DFT results

compound; symmetry; system; theory; result
trigonal TiPt4Se10; P-3m1; aluminum substitutional on platinum (site 1 of 2), 1 in 12; rVV10; electronic DOS in a window of about ±0.4 eV centered on the Fermi energy 0.305 states/eV per atom
monoclinic Pd2In3; C2/m; -; PBEsol; mean atomic volume 19.6 Å³ per atom
cubic ZrV2O7; Pa-3; indium substitutional on zirconium, 1 in 4; PBEsol; "total spin magnetic moment of the cell 1 μB; max. atomic spin moment m_s 0.054 μB"
tetragonal FeCo5Zn2; I4/mmm; (100)-oriented surface, 9.8 Å film; r2SCAN; "electronic DOS in a window of about ±0.2 eV centered on the Fermi energy 0.698 states/eV per atom; spin polarization ratio near the Fermi energy -51.91 %; max. atomic spin moment m_s 3.023 μB"